DFT results

Q: What does DFT (PBEsol) give for Ni2AuCd in P4/mmm (+1% uniaxial strain along [100])?
A: The N(E) within ~0.2 eV of E_F is 0.892 states/eV per atom, the avg. Fermi velocity v_F is 3.054 10⁵ m/s, the strain-induced change in total energy is 0.089 meV per atom and the σ_uniaxial (tensile > 0) is 0.526 GPa.

Q: What does HSE06 hybrid DFT give for NbMo2Se2Te4 in No. 156 (biaxially strained by -3% in the (0001) plane)?
A: The N(E) within ~0.2 eV of E_F is 0.415 states/eV per atom.

Task: estimate the DFT (PBEsol) result for intermetallic NiAuCu2 in No. 160.
Answer: N(E) within ~0.2 eV of E_F 0.573 states/eV per atom, avg. Fermi velocity v_F 5.136 10⁵ m/s, spin polarization near E_F -26.11 %, G_Hill 57.77 GPa, E_VRH 156.5 GPa and stiffness matrix element C11 277.8 GPa

Q: What does SCAN give for Cu2In in Fd-3m (remark: doubtful: the average over energy may be far from the value at the Fermi level itself, and can even change the other way)?
A: The N(E) within ~0.2 eV of E_F is 0.222 states/eV per atom.

Q: What does DFT-LDA give for cobalt cadmium nitride (Co3CdN) in No. 221?
A: The N(E) within ~0.2 eV of E_F is 1.222 states/eV per atom, the spin polarization near E_F is -51.22 % and the max. atomic spin moment m_s is 0.977 μ_B.

Task: estimate the DFT-LDA result for ZnMoN2 in P63mc (+3% biaxial strain in the (10-10) plane).
Answer: N(E) within ~0.2 eV of E_F 0.047 states/eV per atom

Task: estimate the DFT (PBEsol) result for VMo2 in I4/mmm.
Answer: N(E) within ~0.2 eV of E_F 0.523 states/eV per atom, avg. Fermi velocity v_F 6.930 10⁵ m/s, G_Hill 105.9 GPa, E_VRH 279.0 GPa, stiffness matrix element C11 456.3 GPa and stiffness matrix element C12 150.8 GPa

Q: What does r2SCAN meta-GGA give for intermetallic Hf5Cr in No. 65?
A: The N(E) within ~0.2 eV of E_F is 1.091 states/eV per atom.

Task: estimate the rev-vdW-DF2 result for LuHCl in No. 166.
Answer: N(E) within ~0.2 eV of E_F 0.147 states/eV per atom

Q: What does HSE06 hybrid DFT give for Te in No. 221?
A: The N(E) within ~0.2 eV of E_F is 0.441 states/eV per atom and the avg. Fermi velocity v_F is 19.60 10⁵ m/s.

Q: What does MN15-L give for tin lead germanide (SnPbGe2) in No. 26?
A: The N(E) within ~0.2 eV of E_F is 0.078 states/eV per atom.

Q: What does DFT (PBEsol) give for intermetallic ZnPd3 in No. 139?
A: The N(E) within ~0.2 eV of E_F is 0.859 states/eV per atom and the avg. Fermi velocity v_F is 2.724 10⁵ m/s.

Task: estimate the DFT (PBEsol) result for zirconium titanium carbide (ZrTi2C) in No. 65.
Answer: N(E) within ~0.2 eV of E_F 0.894 states/eV per atom, avg. Fermi velocity v_F 2.764 10⁵ m/s, G_Hill 65.61 GPa, E_VRH 168.7 GPa, direction-averaged ω_p 3.951 eV and bulk resistivity × MFP, directional mean 10.85 10⁻¹⁶ Ω m²

Task: estimate the HSE06 hybrid DFT result for BaPtAl2 in R3m.
Answer: N(E) within ~0.2 eV of E_F 0.637 states/eV per atom and avg. Fermi velocity v_F 3.864 10⁵ m/s

Q: What does SCAN+rVV10 give for silver tin antimonide (AgSnSb) in No. 156?
A: The N(E) within ~0.2 eV of E_F is 0.433 states/eV per atom and the avg. Fermi velocity v_F is 10.75 10⁵ m/s.

Q: What does DFT (PBEsol) give for barium platinum bismuth oxide (BaPtBiO6) in No. 149 (uniaxially strained by +1% along [11-20])?
A: The N(E) within ~0.2 eV of E_F is 0.826 states/eV per atom, the strain-induced change in total energy is 0.426 meV per atom and the σ_uniaxial (tensile > 0) is 0.881 GPa.

Q: What does HSE06 hybrid DFT give for TiV2Cu in F-43m?
A: The N(E) within ~0.2 eV of E_F is 0.800 states/eV per atom and the avg. Fermi velocity v_F is 3.179 10⁵ m/s.

Task: estimate the HSE06 hybrid DFT result for intermetallic HfNi3 in No. 221.
Answer: N(E) within ~0.2 eV of E_F 0.157 states/eV per atom, avg. Fermi velocity v_F 3.360 10⁵ m/s, G_Hill 90.53 GPa, E_VRH 234.8 GPa, stiffness matrix element C11 304.5 GPa and stiffness matrix element C12 136.6 GPa

Q: What does HSE06 hybrid DFT give for barium cadmium germanide (BaCd2Ge2) in No. 139?
A: The N(E) within ~0.2 eV of E_F is 0.198 states/eV per atom.

Task: estimate the r2SCAN+rVV10 result for scandium hafnium nitride (Sc2Hf3N4) in No. 164 (remark: doubtful: the k-mesh, or the interpolation on it, may be too coarse).
Answer: N(E) within ~0.2 eV of E_F 0.279 states/eV per atom

Task: estimate the MS-PBEl result for Sn2Si3C4Ge in No. 160.
Answer: N(E) within ~0.2 eV of E_F 0.099 states/eV per atom

Task: estimate the DFT (PBEsol) result for Ni2SnSb in P-6m2.
Answer: N(E) within ~0.2 eV of E_F 0.489 states/eV per atom, avg. Fermi velocity v_F 6.592 10⁵ m/s, direction-averaged ω_p 6.321 eV, Drude ħω_p (ab-plane component) 6.960 eV, free-carrier plasma energy in the c direction 4.791 eV and bulk resistivity × MFP, directional mean 9.419 10⁻¹⁶ Ω m²

Task: estimate the DFT (PBEsol) result for yttrium platinum palladium phosphide (Y2PtPdP2) in No. 187.
Answer: N(E) within ~0.2 eV of E_F 0.392 states/eV per atom

Q: What does HSE06 hybrid DFT give for intermetallic Al2AuZn3 in No. 166 (keeping the Mg2AuZn3 lattice)?
A: The N(E) within ~0.2 eV of E_F is 0.294 states/eV per atom.

Q: What does WC give for In3NAs2 in No. 156?
A: The N(E) within ~0.2 eV of E_F is 0.135 states/eV per atom.

Task: estimate the DFT (PBEsol) result for copper hafnium phosphide (Cu2HfP2) in No. 164.
Answer: N(E) within ~0.2 eV of E_F 0.129 states/eV per atom, G_Hill 66.62 GPa, E_VRH 173.9 GPa, stiffness matrix element C11 257.6 GPa, stiffness matrix element C12 97.20 GPa and stiffness matrix element C13 96.39 GPa

Task: estimate the r2SCAN+D3(BJ) result for scandium silicide (ScSi2) in No. 63 (keeping the ScGe2 lattice).
Answer: N(E) within ~0.2 eV of E_F 0.375 states/eV per atom

Q: What does WC give for rhodium zinc germanide (Rh2ZnGe) in No. 123?
A: The N(E) within ~0.2 eV of E_F is 0.380 states/eV per atom and the avg. Fermi velocity v_F is 4.458 10⁵ m/s.

Q: What does r2SCAN+D3(BJ) give for intermetallic CuIn in No. 194?
A: The N(E) within ~0.2 eV of E_F is 0.426 states/eV per atom and the avg. Fermi velocity v_F is 10.43 10⁵ m/s.

Task: estimate the MS1 result for epsilon1-Cu3Ge in Pmmn (+3% biaxial strain in the (010) plane, other dimensions held).
Answer: N(E) within ~0.2 eV of E_F 0.287 states/eV per atom

Task: estimate the MS-PBEl result for intermetallic Mo2CrMn3 in No. 166 (biaxially strained by -0.5% in the (0001) plane).
Answer: N(E) within ~0.2 eV of E_F 1.329 states/eV per atom, strain-induced change in total energy 1.014 meV per atom and average in-plane stress (tensile positive) -2.267 GPa

Q: What does LAK give for WOF3 in Cmcm (+0.8% biaxial strain in the (100) plane)?
A: The N(E) within ~0.2 eV of E_F is 0.729 states/eV per atom.